Computed values

SrRh2Ga3 [Cmcm] was studied in r2SCAN, where its reflectance at 450 nm equals 44 %, its reflectance at 550 nm equals 52 %, its reflectance at 633 nm equals 58 % and its reflectance at 650 nm equals 60 %.
ZrTi2Co [Pnma] was studied in r2SCAN, where its reflectance at 450 nm equals 56 %, its reflectance at 550 nm equals 58 %, its reflectance at 633 nm equals 56 % and its reflectance at 650 nm equals 56 %.
Within r2SCAN, Mg4Pd3Pt [R-3m] is found to have a reflectance at 450 nm of 53 %, a reflectance at 550 nm of 64 %, a reflectance at 633 nm of 69 % and a reflectance at 650 nm of 70 %.
Y3Mg3Pd2Cu [P-62m] was studied in r2SCAN, where its reflectance at 450 nm equals 50 %, its reflectance at 550 nm equals 61 %, its reflectance at 633 nm equals 65 % and its reflectance at 650 nm equals 65 %.
V4FeRh [P4/mmm] was studied in r2SCAN, where its reflectance at 450 nm equals 58 %, its reflectance at 550 nm equals 62 %, its reflectance at 633 nm equals 60 % and its reflectance at 650 nm equals 60 %.
ScNi5Al4 [P4/mmm] was studied in r2SCAN, where its reflectance at 450 nm equals 42 %, its reflectance at 550 nm equals 39 %, its reflectance at 633 nm equals 42 % and its reflectance at 650 nm equals 44 %.
LaCoGe3 [I4mm] was studied in r2SCAN, where its reflectance at 450 nm equals 49 %, its reflectance at 550 nm equals 57 %, its reflectance at 633 nm equals 58 % and its reflectance at 650 nm equals 57 %.
Within r2SCAN, IrPdGe2 [Pmc2_1] is found to have a reflectance at 450 nm of 50 %, a reflectance at 550 nm of 51 %, a reflectance at 633 nm of 50 % and a reflectance at 650 nm of 50 %.
SrPd3CuB [P6/mmm] was studied in r2SCAN, where its reflectance at 450 nm equals 55 %, its reflectance at 550 nm equals 59 %, its reflectance at 633 nm equals 59 % and its reflectance at 650 nm equals 59 %.
Ba3Au9Sn2 [Immm] was studied in r2SCAN, where its reflectance at 450 nm equals 54 %, its reflectance at 550 nm equals 63 %, its reflectance at 633 nm equals 62 % and its reflectance at 650 nm equals 62 %.
Within r2SCAN, ScPd2In7 [I4/mmm] is found to have a reflectance at 450 nm of 64 %, a reflectance at 550 nm of 65 %, a reflectance at 633 nm of 67 % and a reflectance at 650 nm of 67 %.
Within r2SCAN, Sc2Zr3Ru2 [C2/m] is found to have a reflectance at 450 nm of 51 %, a reflectance at 550 nm of 50 %, a reflectance at 633 nm of 53 % and a reflectance at 650 nm of 54 %.
Within r2SCAN, CaY2Si6 [P6/mmm] is found to have a reflectance at 450 nm of 61 %, a reflectance at 550 nm of 67 %, a reflectance at 633 nm of 71 % and a reflectance at 650 nm of 72 %.
Within r2SCAN, Ti3TaIr12 [P4/mmm] is found to have a reflectance at 450 nm of 64 %, a reflectance at 550 nm of 60 %, a reflectance at 633 nm of 57 % and a reflectance at 650 nm of 55 %.
Within r2SCAN, TmPt2Sn [P6_3/mmc] is found to have a reflectance at 450 nm of 32 %, a reflectance at 550 nm of 44 %, a reflectance at 633 nm of 56 % and a reflectance at 650 nm of 56 %.
Within r2SCAN, YMgCu2Ga2 [P-3m1] is found to have a reflectance at 450 nm of 46 %, a reflectance at 550 nm of 44 %, a reflectance at 633 nm of 56 % and a reflectance at 650 nm of 62 %.
Y4NiZn3 [P4/mmm] was studied in r2SCAN, where its reflectance at 450 nm equals 45 %, its reflectance at 550 nm equals 44 %, its reflectance at 633 nm equals 47 % and its reflectance at 650 nm equals 48 %.
SrLaBi [P4/nmm] was studied in r2SCAN+rVV10, where its reflectance at 450 nm equals 44 %, its reflectance at 550 nm equals 33 %, its reflectance at 633 nm equals 37 % and its reflectance at 650 nm equals 37 %.
Within r2SCAN, SrCa2Sn9 [P4/mmm] is found to have a reflectance at 450 nm of 81 %, a reflectance at 550 nm of 85 %, a reflectance at 633 nm of 84 % and a reflectance at 650 nm of 83 %.
Within r2SCAN, Ti6Sn2Si [P-62m] is found to have a reflectance at 450 nm of 51 %, a reflectance at 550 nm of 45 %, a reflectance at 633 nm of 48 % and a reflectance at 650 nm of 52 %.
Within r2SCAN, ScCo6Ge4Si2 [P6/mmm] is found to have a reflectance at 450 nm of 50 %, a reflectance at 550 nm of 38 %, a reflectance at 633 nm of 35 % and a reflectance at 650 nm of 37 %.
MgZrIrCu [F-43m] was studied in r2SCAN, where its reflectance at 450 nm equals 48 %, its reflectance at 550 nm equals 39 %, its reflectance at 633 nm equals 44 % and its reflectance at 650 nm equals 45 %.
CaSn [I4/mmm] was studied in r2SCAN, where its reflectance at 450 nm equals 46 %, its reflectance at 550 nm equals 51 %, its reflectance at 633 nm equals 55 % and its reflectance at 650 nm equals 56 %.
Within r2SCAN, CaScGa3 [Cmcm] is found to have a reflectance at 450 nm of 43 %, a reflectance at 550 nm of 47 %, a reflectance at 633 nm of 50 % and a reflectance at 650 nm of 52 %.
Within r2SCAN, CaMgCu2 [Pnma] is found to have a reflectance at 450 nm of 65 %, a reflectance at 550 nm of 76 %, a reflectance at 633 nm of 81 % and a reflectance at 650 nm of 81 %.
Within r2SCAN, Ca2AuP [Amm2] is found to have a reflectance at 450 nm of 42 %, a reflectance at 550 nm of 39 %, a reflectance at 633 nm of 36 % and a reflectance at 650 nm of 36 %.
Within r2SCAN, Fe3Si [Pm-3m] is found to have a reflectance at 450 nm of 52 %, a reflectance at 550 nm of 65 %, a reflectance at 633 nm of 64 % and a reflectance at 650 nm of 63 %.
Within r2SCAN, Pt3In [I4/mmm] is found to have a reflectance at 450 nm of 58 %, a reflectance at 550 nm of 64 %, a reflectance at 633 nm of 67 % and a reflectance at 650 nm of 66 %.
Within r2SCAN, Pd8PtZn2 [C2/m] is found to have a reflectance at 450 nm of 62 %, a reflectance at 550 nm of 66 %, a reflectance at 633 nm of 68 % and a reflectance at 650 nm of 69 %.
Li3Mg4Cu [P4/mmm] was studied in r2SCAN, where its reflectance at 450 nm equals 72 %, its reflectance at 550 nm equals 74 %, its reflectance at 633 nm equals 76 % and its reflectance at 650 nm equals 74 %.
LaCo2B6 [Immm] was studied in r2SCAN, where its reflectance at 450 nm equals 39 %, its reflectance at 550 nm equals 45 %, its reflectance at 633 nm equals 50 % and its reflectance at 650 nm equals 51 %.
Ti3NbSn2N2 [P3m1] was studied in r2SCAN, where its reflectance at 450 nm equals 51 %, its reflectance at 550 nm equals 50 %, its reflectance at 633 nm equals 54 % and its reflectance at 650 nm equals 55 %.